First-principles data

Task: estimate the DFT-PBEsol result for Sc<sub>2</sub>ZnGeO<sub>6</sub> (R3) (strained +5.4% in shear between [11-20] and [1-100]).
Answer: ΔE vs. the undeformed cell 6.887 meV atom⁻¹ and shear stress component 3.792 GPa

Task: estimate the r2SCAN+D3(BJ)-ATM result for ordered ZrTa<sub>0.5</sub>Nb<sub>0.5</sub>O<sub>4</sub>F (P2) (under biaxial strain of +0.75% in the (001) plane).
Answer: ΔE vs. the undeformed cell 1.518 meV atom⁻¹ and mean in-plane normal stress in the tension-positive convention 2.403 GPa

Task: estimate the PET-OMat-S+D3(BJ) (machine-learned potential) result for MgVI4 (R-3m) (+2.4% uniaxial strain along [11-20]).
Answer: ΔE vs. the undeformed cell 2.874 meV atom⁻¹ and uniaxial stress (+ tensile, − compressive) 1.157 GPa

Task: estimate the SevenNet-l3i5 (machine-learned potential) result for Ba3Au2Zn2As4 (P-3m1) (+3% uniaxial strain along [1-100], other dimensions held).
Answer: ΔE vs. the undeformed cell 6.278 meV atom⁻¹ and uniaxial stress (+ tensile, − compressive) 2.373 GPa